Simulation summary

compound & case & functional & remark & I$_{IR}$ per cell (E ⊥ surface) [km/mol] \\
\hline
bare hexagonal La2O3(0001) & band of the antisymmetric deformation of CH3 bonded to Si (6 modes per cell) at the reacting site after the step SiMe3(NMe2) → SiMe3* + NMe2*, 1.2 nm² cell & r2SCAN+rVV10 & not checked against measurements; the product may have lower forms & 12 \\
amorphous InGaZnO$_{4}$ slab bearing 6.9 OH per square nanometer of surface & band of the skeletal bend at N bonded to two C and Si (the higher in wavenumber of 2 such; one mode per cell) at the reacting site before the step O-H* + O-SiH2(NEt2)* → (O)2SiH2* + HNEt2 (earlier: SiH2(NEt2)2 binds at O-H and loses NEt2 as HNEt2), 1.2 nm² cell & rev-vdW-DF2 & not checked against measurements; one small patch, and a learned potential made the glass & 0.8 \\